Q: What does hybrid DFT (HSE06) give for an Ag-on-Cu substitution (site 1 of 4) in Cu₉SbSn₂ (C2/m) (1 out of 36)?
A: The ΔE_sub is 0.24 eV.

Q: What does r2SCAN+rVV10 give for P substituting for O (site 1 of 3) in Mg5ZnO6 (R32) (1 in 24)?
A: The ΔE_sub is 8.90 eV.

Task: estimate the r2SCAN+rVV10 result for a Fe-on-Mn substitution in GeMnNa₂O₄ (Pc) (1 out of 4) (remark: doubtful: it includes the strain energy of another functional's geometry).
Answer: ΔE_sub 1.55 eV

Task: estimate the DFT-PBEsol result for a Hg-on-Cd substitution (site 3 of 3) in Cd₃MgO₈Zn₄ (Pm) (1 out of 6).
Answer: ΔE_sub 1.63 eV

Task: estimate the SevenNet-0+D3(BJ) (machine-learned potential) result for a Si-on-N substitution (next to 4 Sc and 2 Y) in InN₈Sc₆Y (C2/m) (1 out of 16).
Answer: ΔE_sub 6.38 eV

Q: What does DFT (LDA) give for In substituting for Si (site 4 of 7) in GeSi7C7Sn (P3m1) (1 in 21) (remark: doubtful: it includes the strain energy of another functional's geometry)?
A: The ΔE_sub is 0.44 eV.

Q: What does BEEF-vdW give for a Cd-on-Mg substitution in MgPdRhZn (F4̄3m) (1 out of 8)?
A: The ΔE_sub is 1.01 eV.

Q: What does DFT (r2SCAN) give for a W-on-Co substitution in D019 Co₃Mo (1 out of 18)?
A: The ΔE_sub is 0.89 eV.

Q: What does DFT-PBEsol give for a P-on-N substitution (site 4 of 5) in CN₅O₂Rb (P1) (1 out of 20) (remark: doubtful: it relaxed to a cell whose proportions differ from the given one's by over 8%)?
A: The ΔE_sub is -4.06 eV.

Q: What does hybrid DFT (HSE06) give for an Au-on-Ag substitution in monoclinic silver carbonate (1 out of 12) (remark: doubtful: it includes the strain energy of another functional's geometry)?
A: The ΔE_sub is 0.61 eV.

Q: What does optB86b-vdW give for a Bi-on-Sb substitution (site 2 of 4) in Al₈As₃Sb₅ (Pm) (1 out of 20) (remark: doubtful: it includes the strain energy of another functional's geometry)?
A: The ΔE_sub is 0.50 eV.

Task: estimate the PBEsol+D3(BJ) result for a Si-on-Sb substitution in BiCu₂K₄Sb (Amm2) (1 out of 4) (remark: doubtful: it includes the strain energy of another functional's geometry).
Answer: ΔE_sub 1.75 eV

Task: estimate the hybrid DFT (HSE06) result for a Ge-on-As substitution in As₄In₂SnZn (I4̄2m) (1 out of 16) (remark: doubtful: the cell isn't fully relaxed).
Answer: ΔE_sub 1.52 eV

Task: estimate the PET-OMat-S (machine-learned potential) result for a Nb-on-Ta substitution (site 3 of 3) in Ru₃Ta₅ (P4/mmm) (1 out of 20).
Answer: ΔE_sub 0.19 eV

Task: estimate the DFT (r2SCAN) result for an As-on-Se substitution (site 1 of 2) in Cu₂HgSSe₃Sn (Cm) (1 out of 12).
Answer: ΔE_sub 0.84 eV

Task: estimate the hybrid DFT (HSE06) result for an Y-on-La substitution in AgLaSe₃Sr (C2/m) (1 out of 6) (remark: doubtful: it includes the strain energy of another functional's geometry).
Answer: ΔE_sub 0.20 eV

Q: What does DFT-PBEsol give for a Ru-on-Rh substitution in Rh₃Ti (P6₃/mmc) (1 out of 18)?
A: The ΔE_sub is 0.59 eV.

Q: What does hybrid DFT (HSE06) give for an I-on-S substitution (site 1 of 2) in Ge₄SSe₃ (Pm) (1 out of 4) (remark: doubtful: it includes the strain energy of another functional's geometry)?
A: The ΔE_sub is 1.42 eV.

Task: estimate the DFT (r2SCAN) result for Pt substituting for Ag in delafossite AgAlO2 (R-3m) (1 in 7).
Answer: ΔE_sub 0.78 eV

Q: What does DFT (r2SCAN) give for an Ir-on-Ru substitution in Al₄CoNi₂Ru (P4/mmm) (1 out of 4) (remark: doubtful: it includes the strain energy of another functional's geometry)?
A: The ΔE_sub is -0.39 eV.

Task: estimate the vdW-DF-C09 result for a Se-on-S substitution (site 2 of 5) in Hf₂S₅TaTe (P1) (1 out of 20) (remark: doubtful: it includes the strain energy of another functional's geometry).
Answer: ΔE_sub 0.68 eV

Task: estimate the DFT-PBEsol result for a Mn-on-Cr substitution in CrRh₂Sb (I4/mmm) (1 out of 8).
Answer: ΔE_sub -0.27 eV

Q: What does DFT-PBEsol give for Hg substituting for Al in Mg6ZnAl (P-6m2) (1 in 6)?
A: The ΔE_sub is -0.85 eV.

Q: What does SevenNet-l3i5 (machine-learned potential) give for Tl substituting for Sn in SnGaF5 (C2/c) (1 in 4)?
A: The ΔE_sub is 0.89 eV.

Task: estimate the DFT (r2SCAN) result for a Sn-on-Ge substitution in copper germanium sulfide (Cu₂GeS₃) (Imm2) (1 out of 5).
Answer: ΔE_sub -0.05 eV

Q: What does r2SCAN+D3(BJ) give for S substituting for Br in H6AlO4Br (C2/c) (1 in 4)?
A: The ΔE_sub is 2.88 eV.

Task: estimate the hybrid DFT (HSE06) result for Au substituting for Ni (next to 2 Co, 3 Ni and 6 Si) in Co3Ni3Si4 (Pmm2) (1 in 12) (remark: doubtful: it includes the strain energy of another functional's geometry).
Answer: ΔE_sub 1.01 eV

Q: What does r2SCAN+SOC give for a Bi-on-Nb substitution in niobium monosulfide (NbS) (P3m1) (1 out of 18) (remark: doubtful: it includes the strain energy of another functional's geometry)?
A: The ΔE_sub is 4.84 eV.

Q: What does DFT-PBEsol give for a Hf-on-Y substitution in IrNiY₂ (Fm3̄m) (1 out of 16)?
A: The ΔE_sub is -0.21 eV.

Task: estimate the PET-MAD-S 1.6 (machine-learned potential) result for Ga substituting for Cd (site 5 of 6) in Cd6SSe2Te3 (Cm) (1 in 18).
Answer: ΔE_sub 0.82 eV

Q: What does hybrid DFT (HSE06) give for Cl substituting for O in magnetite (Fe3O4) (Fd-3m) (1 in 16) (remark: doubtful: it includes the strain energy of another functional's geometry)?
A: The ΔE_sub is 1.80 eV.

Q: What does N12 give for Si substituting for Ga (next to 1 As and 3 P) in In4Ga2P3As3 (Pm) (1 in 4)?
A: The ΔE_sub is 1.30 eV.